{"compound": "wurtzite GaN", "space_group": "P63mc", "system": "Mn on Ga's site next to Si on Ga's site, charge +1, spin 2, about Cs symmetry, nucleus: Ga with 4 N at 1.93 to 2.01 Å, 3.13 Å from the atom with the most spin, mean of 2 alike", "method": "DD-PBE0 on HSE06 geometries", "remark": "the isotropic part lacks core polarization", "isotropic ⁶⁹Ga hyperfine coupling a [MHz]": 12.1, "axial ⁶⁹Ga hyperfine coupling b (A∥ = a + 2b) [MHz]": 0.75}